First-principles data

formula & symmetry & case & theory & remark & calculated lowest direct band-gap energy E_dir [eV] \\
\hline
HgSnSe2 & R3m & isolated sheet, 1L nanosheet & hybrid DFT (HSE06) & - & 0.885 \\
KCO2H(100) & Cmcm & film thickness 5.8 Å & HISS & - & 7.516 \\
Cd2HgSe2Te & Cm & (010) surface, 4.4 Å film & HISS & - & 2.761 \\
TlBeCl3(001) & C2/m & film thickness 10.5 Å & HSEsol & - & 5.323 \\
HfSeTe & Pm & isolated sheet, 2-layer stack & HSE12s & doubtful & 0.348 \\
Cs2SeF4Cl2 & I4/m & (101) surface, 17.4 Å film & DFT-LDA & - & 3.081 \\
Sn2Pb3S4Se & I4mm & - & hybrid DFT (HSE06) & - & 0.242 \\
hafnium monosulfide(110) & I41md & film thickness 17.9 Å & r2SCAN+D3(BJ) & doubtful: the gap is so narrow that the bands may be crossed or inverted & 0.312 \\